Computed values

crystal; symmetry; system; method; remark; result
bare (10-10) face of GaN; -; "Pt atom (in C8H13Pt; bonded to 4 C, and to N and Ga of the surface) of reacted Pt(MeCp)Me3 (split into C8H13Pt (on Ga and N) and CH3 (on Ga)), coverage 1.01 × 10¹⁴ cm⁻²"; HSE06 ΔSCF on r²SCAN+rVV10 geometries; "not checked against measurements; other products may be lower; less sure for a transition metal in a compound"; core-level Pt 4f7/2 binding-energy shift (relative to Pt bonded to 8 C in gaseous Pt(MeCp)Me3) -1.15 eV
α-cristobalite SiO₂(101) at a hydroxyl coverage of 4.9 nm⁻² (one OH per silanol Si); -; "reaction O-Si(OEt)3* + H2 → O-SiH(OEt)2* + EtOH (co-reactant's ligand exchange; following O-H* + Si(OEt)4 → O-Si(OEt)3* + EtOH; the grafted Si is bonded to one O of the surface), cell area 1.63 nm²"; r²SCAN+rVV10; -; new Si-H bond length in the product 1.47 Å
one CH4 molecule on free-standing monolayer 1H-MoS2 with a hole of one ring (three Mo and three S columns); -; chemisorbed; RPBE-D3(0) on r²SCAN+rVV10 geometries; one such state, which may not be the lowest; "size of the largest atomic magnetic moment antiparallel to the main moment, integrated over its PAW sphere 0.28 μB; maximum atomic magnetic moment, absolute value integrated over the PAW sphere 0.28 μB"
MFM capacitor at V = 0 (film: Pca21 Hf₀.₅Zr₀.₅O₂ (001), both electrodes: TaN (111) with Ta termination); -; NaCl-type TaN strained onto a cation-ordered film of 10 cation planes, sharp-interface monodomain model, polarization relative to the cubic CaF₂-type structure; LDA on r²SCAN+rVV10 geometries; "not checked against measurements; an electrode reconstructed"; Ez in the film (+z along the out-of-plane polarization) 3.2 MV/cm
non-crystalline Al₂O₃ layer over a non-crystalline In₃GaZn₂O₈ underlayer; -; "Al atom (bonded to 4 O at 1.77 to 1.82 Å; 2.1 Å from the defect's centre; 2.8 Å into the amorphous Al2O3 from the interface) at an O vacancy (charge +2; 3.3 Å into the amorphous Al2O3 from the interface) in a stack"; r²SCAN ΔSCF on HSE06 geometries; "atoms' shifts narrowly missed their lab check; one small model of the interface; includes a wider rearrangement of the stack; the frozen core made Al's shifts 12% off in test molecules"; Al 2p binding energy shift with respect to the same atom without the defect 0.93 eV
amorphous phase of In-Ga-Zn-O with 1:2:1 cation stoichiometry; -; "Zn atom (bonded to 4 O; to 6 O without the defect; 2.67 Å from the defect) at an O vacancy holding two H (charge +2; as one H on metal and a hydroxyl; the missing O was bonded to 2 Ga and 1 Zn; nearest metals Ga at 1.6 Å, Zn at 2.7 Å, Ga at 2.8 Å, Ga at 2.8 Å and Ga at 3.1 Å)"; r2SCAN; "not checked against measurements; a learned potential made the glass; without the cell's charged background, about 0.2 eV higher per unit of positive charge; with the core hole its sign may differ"; "Zn 1s binding energy shift without final-state effects, relative to the Zn average in the defect-free film 0.15 eV; initial-state zinc 1s core-electron binding energy minus that of the same atom without the defect 0.14 eV"
gaseous Hf(NH2)(NMe2)3; -; name: amidotris(dimethylamido)hafnium; G0W0@ωB97X-D3(BJ)//ωB97X-D3(BJ); not checked against measurements; "binding energy of occupied level 7 counted down from the HOMO, degenerate levels counted once 12.6 eV; binding energy of occupied level 8 counted down from the HOMO, degenerate levels counted once 12.9 eV; binding energy of occupied level 9 counted down from the HOMO, degenerate levels counted once 13.6 eV; binding energy of occupied level 10 counted down from the HOMO, degenerate levels counted once 14.8 eV; binding energy of occupied level 11 counted down from the HOMO, degenerate levels counted once 15.2 eV; binding energy of occupied level 12 counted down from the HOMO, degenerate levels counted once 15.4 eV"
GaP (gallium monophosphide); -; Hf incorporated on the Ga sublattice (Hf_Ga), charge 0, spin 1/2, about D2 symmetry, nucleus: Ga with 4 P at 2.35 to 2.36 Å, 3.9 Å from the atom with the most spin, mean of 4 alike, the lower in isotropic coupling's size of 2 such; r²SCAN on HSE06 geometries; -; net unpaired spin inside the atomic Voronoi polyhedron 0.006 electrons
gas-phase formation of Ir(CH₃)₂F₄ and Al(CH₃)₂F from Ir(CH₃)F₅ and Al(CH₃)₃ via ligand exchange; -; -; ωB97X-D3(BJ); -; "length of the reacting Ir–F bond in the first reactant 1.84 Å; Mayer bond order in reactant 1 of the Ir–F bond involved in the reaction 0.94; Hirshfeld partial charge on the Ir atom of the first reactant 0.80 e; length of the reacting Al–C bond in the second reactant 1.96 Å; MBO of the reacting Al–C bond in reactant 2 1.05; q(Al) (Hirshfeld, second reactant) 0.59 e"
baddeleyite (zirconium(IV) oxide); -; O vacancy next to Ta incorporated on the Zr sublattice (V_O–Ta_Zr), charge 0, spin 1/2, on the O site with 4 Zr at a mean 2.21 Å, about C1 symmetry, nucleus: O with 4 Zr at 2.11 to 2.34 Å, 3.89 Å from the atom with the most spin; PBEsol on HSE06 geometries; -; "isotropic hyperfine parameter a for ¹⁷O -1.74 MHz; electron–nuclear dipolar coupling constant T for ¹⁷O (A∥ = A_iso + 2T) -2.29 MHz; eQV_zz/h at the ¹⁷O nucleus -1.29 MHz; net unpaired spin inside the atomic Voronoi polyhedron 0.026 electrons"
one Fe adatom at the triangular-microfaceted B step of the Ru(0001) surface; -; -; RPBE; the same calculation in r2SCAN+rVV10 missed its lab check on barriers; "diffusion barrier for hops on the terrace above the step 0.249 eV; Ea for hopping along the step foot 0.492 eV; step-edge crossing barrier for a downward hop, referenced to the adatom at the upper edge 0.614 eV; Ehrlich–Schwoebel barrier for hopping (step-descent saddle energy minus terrace saddle energy) 0.502 eV; step-down diffusion barrier via atomic exchange, relative to the upper-edge site 0.773 eV; ESB for descent by exchange (descent transition state relative to terrace transition state) 0.661 eV"
transition state of the gas-phase oxidative addition Ru(Me-amd)2(CO) + CH3OH → RuH(Me-amd)2(CH3O)(CO); -; "singlet path; Me-amd: N,N'-dimethylacetamidinate"; ωB97X-D3(BJ); -; "imag. freq. (abs. value) 512 1/cm; net charge of the first reactant fragment from Hirshfeld population analysis 0.26 e"
C on O's site with added F near the interface of amorphous Al2O3 on amorphous InGaZnO4; -; 1.2 Å into the amorphous InGaZnO4 from interface 1; HSE06; "one site in one model; its depth differs with its charge; this method missed its lab check"; isotropic C-13 hyperfine coupling of the atom with the most spin at charge state 0 55.2 MHz
GaAs (gallium monoarsenide); #216; Cr dopant on the Ga sublattice at the As-core Lomer dislocation (pure edge), Burgers vector 1/2⟨110⟩, line along ⟨110⟩, glide plane (001), core structure: 5/7 ring, one defect per 16.0 Å of line; r2SCAN; the crystal between the cell's cores is strongly sheared; "d_min(Cr–X) in bulk, X = any neighboring atom, charge state -1 2.46 Å; net charge on the chromium atom from Löwdin population analysis, for the bulk defect with total charge -1 0.86 e; Hirshfeld moment on the Cr atom in the bulk crystal (q = -1) 3.57 μB"
initially bare Rh(111), after adsorbing 4.0 Br per nm²; -; removal of one surface atom as RhBr3(g), 0.75 nm² cell; r²SCAN+rVV10; "not checked against measurements; an upper bound; its electronic state is in doubt; r2SCAN+rVV10's magnetism here may be an artefact"; removal energy of the most easily removed site found, with surface species providing any ligands 8.92 eV
CCCHCC* dissociation to CCCCC* and H* on the Al/Co-terminated CoAl(110) surface at a preadsorbed I coverage of 3.3 nm⁻²; -; supercell area of 0.91 nm²; harmonic transition-state theory on r²SCAN+rVV10//rev-vdW-DF2; "the same calculation in rev-vdW-DF2 missed its lab check on clean surfaces' barriers; the slab's lower magnetic state isn't used"; "log10 of the forward rate constant in s⁻¹ at 200 °C -9.1; log10 of the forward rate constant in s⁻¹ at 300 °C -5.1; log10 of the forward rate constant in s⁻¹ at 400 °C -2.2; log10 of the reverse reaction rate per site in s⁻¹ at unit coverages and 300 °C -2.3"
acetylacetone (enol) adsorbed on AlN(10-10), with one NH2 on each top Al and one H on each top N; -; molecular adsorption, coverage 1.08 nm⁻²; r²SCAN+rVV10; "not checked against measurements; at best metastable, as a reacted form is lower in r2SCAN+rVV10"; adsorption energy, negative when adsorption is favourable -0.55 eV
4H-carborundum; -; Ti incorporated on the Si sublattice next to S incorporated on the C sublattice (Ti_Si–S_C), 4H polytype, charge +1, spin 1/2, on the quasi-cubic site of C and the quasi-cubic site of Si, about Cs symmetry, nucleus: Ti with 4 C at 1.97 to 2.40 Å, 1 S at 2.39 Å and 1 Si at 2.64 Å, part of the defect and with the most spin; r²SCAN on HSE06 geometries; "not checked against measurements; not fully relaxed"; CQ(⁴⁷Ti) 38.9 MHz
gas-phase dissociative ionization e⁻ + WCl5(NEt2) → WCl5⁺ + NEt2 + 2 e⁻; -; -; PBE0-D3(BJ)//ωB97X-D3(BJ); not checked against measurements; thermochemical threshold at 0 K 10.63 eV
transition state of the gas-phase abstraction Ti(N(CH3)2)2Cl2 + SiCl3 → Ti(N(CH3)2)2Cl + SiCl4; -; via the spin-doublet route; ωB97X-D3(BJ); -; "imag. freq. (abs. value) 144 1/cm; Ti–Cl distance for the extra bond between the two reactants 3.20 Å; Mayer bond order of the extra titanium–chlorine bond connecting the two reactant fragments 0.12; Ti–Si distance for the extra bond between the two reactants 2.79 Å; Mayer bond order of the extra titanium–silicon bond connecting the two reactant fragments 0.38; net charge of the first reactant fragment from Hirshfeld population analysis -0.09 e"
hexagonal lanthanum sesquioxide; #164; Y incorporated on the La sublattice next to Y incorporated on the La sublattice (Y_La–Y_La), charge +1, spin 1/2, about Cs symmetry, nucleus: O with 2 Y at 2.28 Å, 1 O at 2.36 Å and 2 La at 2.50 to 2.74 Å, 2.36 Å from the atom with the most spin; PBEsol on HSE06 geometries; -; "isotropic hyperfine parameter a for ¹⁷O -36.3 MHz; electron–nuclear dipolar coupling constant T for ¹⁷O (A∥ = A_iso + 2T) -56.1 MHz; eQV_zz/h at the ¹⁷O nucleus -6.36 MHz; net unpaired spin inside the atomic Voronoi polyhedron 0.376 electrons"
yttrium- and cerium-doped Pca2_1 HfO₂ with the two dopants on 6.25% and 3.12% of the cation sites respectively and 1.56% of the O sites vacant for charge compensation; -; stress-free, Hf₂₉Y₂CeO₆₃ SQS supercell, one configuration; r²SCAN+rVV10; -; "mean strain-clamped static permittivity, electronic plus ionic 21.7; static relative permittivity εr along the long axis a at constant strain 19.3; clamped static relative permittivity along b 22.8; static dielectric constant along the polar c axis at fixed strain 22.8"
Mo_Zn-doped MgZnO₂ (Pmc21) at 6.25% site fraction, 1.3×10²¹ Mo/cm³; -; ordered alloy, periodic array of neutral dopants, at the undoped r2SCAN lattice, site symmetry 1, no spin-orbit coupling; LAK on r²SCAN geometries; "not checked against measurements; another form is close in energy, and other methods may prefer it; its carriers are neither clearly free nor bound; the conduction band edge is ill-defined"; "shift ΔE of the lowest CBM-derived majority-spin level upon doping -0.474 eV; fraction of the majority-spin conduction-band-edge spectral weight in the lowest of its split levels 51 %; doping-induced conduction band edge shift ΔEc for the second split level from the bottom (majority spin) 0.469 eV; spectral weight of the second-lowest level into which the conduction band edge splits, majority spin 43 %"
CoCp2 adsorbed on Co/Si-terminated CoSi(100) precovered with 10.2 H per nm²; -; supercell area of 1.56 nm²; r²SCAN+rVV10//rev-vdW-DF2; "the same calculation in rev-vdW-DF2 missed its lab check on clean surfaces; the energy of spin polarization is rev-vdW-DF2's; includes a transfer of charge that depends on the cell, and is probably overstated; the slab's lower magnetic state isn't used"; surface binding energy of the adsorbate, Eb (negative if bound) -1.16 eV